Simulation summary

compound  space group  system  method  result
Zn4SSe2Te  Pmm2, orthorhombic  sheared by +1.2% between the [100] and [010] axes  DFT-HSE06  calculated smallest valence-to-conduction band gap at the same k-point 2.009 eV; energy difference ΔE with respect to the unstrained lattice 0.200 meV per atom; tangential stress 0.225 GPa
BeZn7S5Se3  P3m1, trigonal  -  AM05  calculated smallest valence-to-conduction band gap at the same k-point 1.665 eV
LiTeO3F  C2/m, monoclinic  -  MS-B86bl  calculated smallest valence-to-conduction band gap at the same k-point 2.995 eV
tetragonal LaVO4  I41/amd  +3% uniaxial strain along [001]  SCAN0  calculated smallest valence-to-conduction band gap at the same k-point 5.527 eV